## amorphous-phase GeSe2, reaction Se-Se + CH3OH → Se-OCH3 + H-Se of one molecule with one Se-Se bond, at one 2.34 Å bond picked as typical, with the attacked Se bonded to 1 Se and 1 Ge, and the leaving Se to 1 Se and 1 Ge at an angle of 98° to the bond, with the molecule beside it, before it reacts
r²SCAN+rVV10 results
remark: a learned potential made the glass
attacked-Se Bader charge: -0.22 e
QTAIM charge of the leaving Se atom: -0.19 e
partial charge (Bader) on the molecule's O: -1.19 e
net atomic charge of the transferred H from Bader analysis: 0.60 e

## amorphous As2Se3, reaction Se-Se + H2 → Se-H + H-Se of one molecule with one Se-Se bond, at one 2.37 Å bond picked as typical, with the attacked Se bonded to 1 Se and 1 As, and the leaving Se to 1 Se and 1 As at an angle of 101° to the bond, with the molecule beside it, before it reacts
r²SCAN+rVV10 results
remark: a learned potential made the glass
attacked-Se Bader charge: -0.16 e
QTAIM charge of the leaving Se atom: -0.16 e
Bader effective charge of the attacking H atom from the molecule: -0.01 e
net atomic charge of the transferred H from Bader analysis: -0.01 e